{"formula": "MnReIr10", "sg": "C2/m", "xc": "revTPSS", "net magnetization [μB per atom]": 0.19}
{"formula": "In2AlGaSe6", "sg": "P1", "xc": "HSE", "calculated minimum direct band gap [eV]": 1.915}
{"formula": "CsGeSbI6", "sg": "P312", "case": "at a pressure of 2 GPa", "xc": "PBE0", "calculated minimum direct band gap [eV]": 3.534}
{"formula": "Bi2O2S", "sg": "Pnnm", "case": "at a pressure of 16 GPa", "xc": "mBEEF", "calculated band gap [eV]": 1.02}
{"formula": "Ta3Au", "sg": "P4/mmm", "xc": "r²SCAN", "elastic Debye temperature θD [K]": 241.3}
{"formula": "TlK4CuO2S", "sg": "P4/mmm", "xc": "MACE-MPA-0 (machine-learned potential)", "bulk modulus B [GPa]": 24}
{"formula": "ordered ZnSe0.5Te0.5", "sg": "P3m1", "xc": "LDA", "atomic volume [Å³/atom]": 24.1}
{"formula": "HfWCu4", "sg": "F-43m", "xc": "HSE", "remark": "doubtful; without LO-TO splitting", "ω_max(Γ) [cm⁻¹]": 313}
{"formula": "Mg3Ni5PdSb3", "sg": "Imm2", "xc": "MACE-MPA-0 (machine-learned potential)", "bulk modulus B [GPa]": 108}
{"formula": "AgZn2", "sg": "P-3m1", "xc": "PET-OMat-S (machine-learned potential)", "lowest q = 0 optical phonon frequency ν_opt (minus sign if imaginary) [cm⁻¹]": 65.02}
{"formula": "HfZrO4", "sg": "I-4m2", "xc": "GGA-PBEsol", "atomic volume [Å³/atom]": 14.0}
{"formula": "MgTi4SnC2", "sg": "P-6m2", "xc": "PET-OMat-S (machine-learned potential)", "elastic constant C44 [GPa]": 40.41, "νH": 0.254, "polycrystalline longitudinal sound velocity [km s⁻¹]": 6.204, "S-wave velocity of the polycrystalline material [km s⁻¹]": 3.563, "elastic Debye temperature θD [K]": 474.5}